Calculated properties

With DD-r2SCAN, we obtain for interstitial Ta in 4H-SiC (space group P63mc) (net spin 1 μB at charge 0 and 0 μB at charge -1) (remark: such values missed their lab check) an emission FWHM at 0 K for hole capture in charge state -1 of 0.40 eV.
Calculations on the Au_{Si} defect in beta-trisilicon tetranitride (M_tot = 0 μ_B at q = -1, M_tot = 1 μ_B at q = -2, metastable state at q = -1) with HISS (remark: a lower electronic state was found; such values missed their lab check) yield an emission linewidth at 0 K for electron capture by the -1 charge state of 0.46 eV and an emission FWHM at 0 K for hole capture in charge state -2 of 0.45 eV.
Calculations on the Pt_{Si}–Zn_{Si} complex in diamond cubic elemental silicon (space group Fd-3m, No. 227) (net magnetization 0 μB (q = 0), 1 μB (q = -1)) with r2SCAN (remark: such values missed their lab check) yield an emission FWHM at 0 K for hole capture in charge state -1 of 0.08 eV.
Calculations on the O_{i} defect in m-hafnium(IV) oxide (net magnetization 0 μB (q = +2), 1 μB (q = +1)) with DD-r2SCAN (remark: a lower electronic state was found; such values missed their lab check) yield an emission linewidth at 0 K for electron capture by the +2 charge state of 0.81 eV.